Within PBEsol at r2SCAN's lattice, N on O's site next to Nb on Sn's site in rutile SnO2 in P42/mnm (charge 0, Cs symmetry) is found to have a nitrogen–niobium bond distance in the defect center of 1.871 angstrom.